DFT results

With PBEsol+D3(BJ), we obtain for the BaSiTe3 (100) surface [P-1, #2] (11.3 Å thick film) (remark: doubtful: it includes the strain energy of another functional's geometry) an E_surf of 0.3 J/m2. With GGA-PBEsol, we obtain for BaCaRuAlO6 [F-43m, #216] (remark: not the ground state; doubtful: the cell and its end members may not have kept one structure) a mixing enthalpy with respect to Fm-3m Ba2RuAlO6 and Fm-3m Ca2RuAlO6 of 20.75 meV atom⁻¹.